Simulation summary

formula, space group, system, method, remark, result
CrSiTe₃, "R3̄, No. 148", "isolated sheet, number of layers: 1", r2SCAN, -, CBM depth below vacuum 4.29 eV
HfSSe, "C2/m, No. 12", "isolated sheet, number of layers: 1", r²SCAN+rVV10, "doubtful: the k-points may have missed a band edge, or a crossing of bands", calculated E_gap 1.21 eV
W₂Mo, "Cmmm, No. 65", "(010) surface plane, 9.5 Å thick layer", r2SCAN, doubtful: it includes the strain energy of another functional's geometry, surface energy σ 3.94 J/m²
CaMg₄O₅, "R3̄m, No. 166", -, PBEsol, -, B0 148 GPa